DFT results

r2SCAN+rVV10 run on bare Pt(111), reaction Ru(acac)2(CO)2 → C12H13O6Ru* + H* (by C-H scission; Ru(acac)2(CO)2 = bis(acetylacetonato)dicarbonylruthenium), 1.67 nm² cell finished: d_TS(C–H) of the bond cleaved in the reaction = 1.40 angstrom, lower bound for the imaginary normal-mode frequency of the first-order saddle point = 851 cm^-1, zero-point energy correction to the transition-state energy relative to the separated reactants = -0.22 eV
r2SCAN+rVV10 run on bare cubic TaN(100), distorted, reaction Ru(EtCp)2 → C14H17Ru* + H* (by C-H scission, on the surface's metal atoms; Ru(EtCp)2 = bis(ethylcyclopentadienyl)ruthenium), 1.54 nm² surface unit cell (remark: a structure isn't fully relaxed; the ideal slab's distortion is peculiar to this cell) finished: d_TS(C–H) of the bond cleaved in the reaction = 1.22 angstrom, lower bound for the imaginary normal-mode frequency of the first-order saddle point = 93 cm^-1
r2SCAN+rVV10 run on bare Co(0001), reaction Ru(acac)3 → C15H20O6Ru* + H* (by C-H scission; Ru(acac)3 = tris(acetylacetonato)ruthenium), 1.47 nm² cell finished: d_TS(C–H) of the bond cleaved in the reaction = 1.81 angstrom, lower bound for the imaginary normal-mode frequency of the first-order saddle point = 788 cm^-1
r2SCAN+rVV10 run on clean RuO2 (110) facet, reaction Hf(NMe2)4 → C8H23HfN4* + H* (by C-H scission; Hf(NMe2)4 = tetrakis(dimethylamido)hafnium), 1.18 nm² surface unit cell (remark: r2SCAN+rVV10's magnetism here may be an artefact) finished: d_TS(C–H) of the bond cleaved in the reaction = 1.39 angstrom, lower bound for the imaginary normal-mode frequency of the first-order saddle point = 301 cm^-1
r2SCAN+rVV10 run on clean Ru(0001) surface, reaction Mn(EtCp)2 → C14H17Mn* + H* (by C-H scission; Mn(EtCp)2 = bis(ethylcyclopentadienyl)manganese), 1.01 nm² surface unit cell (remark: crowded by its periodic images) finished: d_TS(C–H) of the bond cleaved in the reaction = 1.54 angstrom, lower bound for the imaginary normal-mode frequency of the first-order saddle point = 853 cm^-1, zero-point energy correction to the transition-state energy relative to the separated reactants = -0.24 eV
r2SCAN+rVV10 run on Mo(110) with a (2×1) overlayer of 0.5 ML O in threefold hollow sites, reaction HfCp(NMe2)3 → C11H22HfN3* + H* (by C-H scission, on the surface's metal atoms; HfCp(NMe2)3 = (cyclopentadienyl)tris(dimethylamido)hafnium), 1.12 nm² surface unit cell (remark: other bonds change too) finished: d_TS(C–H) of the bond cleaved in the reaction = 1.53 angstrom, lower bound for the imaginary normal-mode frequency of the first-order saddle point = 621 cm^-1
r2SCAN+rVV10 run on bare β-Mo2N(001), reaction SiMe3(NMe2) → C5H14NSi* + H* (by C-H scission, on the surface's metal atoms; SiMe3(NMe2) = (dimethylamino)trimethylsilane), 1.44 nm² surface unit cell (remark: r2SCAN+rVV10's magnetism here may be an artefact; the slab has a lower form) finished: d_TS(C–H) of the bond cleaved in the reaction = 1.48 angstrom, lower bound for the imaginary normal-mode frequency of the first-order saddle point = 1100 cm^-1, zero-point energy correction to the transition-state energy relative to the separated reactants = -0.11 eV
r2SCAN+rVV10 run on bare TiN(100), reaction LaCp3 → C15H14La* + H* (by C-H scission, on the surface's metal atoms; LaCp3 = tris(cyclopentadienyl)lanthanum), 1.16 nm² cell finished: d_TS(C–H) of the bond cleaved in the reaction = 1.46 angstrom, lower bound for the imaginary normal-mode frequency of the first-order saddle point = 1171 cm^-1, zero-point energy correction to the transition-state energy relative to the separated reactants = -0.22 eV
r2SCAN+rVV10 run on bare WC(0001), ending in W, reaction Hf(NEtMe)4 → C12H31HfN4* + H* (by C-H scission; Hf(NEtMe)4 = tetrakis(ethylmethylamido)hafnium), 0.88 nm² cell (remark: crowded by its periodic images) finished: d_TS(C–H) of the bond cleaved in the reaction = 1.45 angstrom, lower bound for the imaginary normal-mode frequency of the first-order saddle point = 1089 cm^-1, zero-point energy correction to the transition-state energy relative to the separated reactants = -0.16 eV
r2SCAN+rVV10 run on clean Cu(111) surface, reaction Cu(dmap)2 → C10H23CuN2O2* + H* (by C-H scission; Cu(dmap)2 = bis(1-dimethylamino-2-propoxo)copper), 1.48 nm² surface unit cell finished: d_TS(C–H) of the bond cleaved in the reaction = 1.64 angstrom, lower bound for the imaginary normal-mode frequency of the first-order saddle point = 789 cm^-1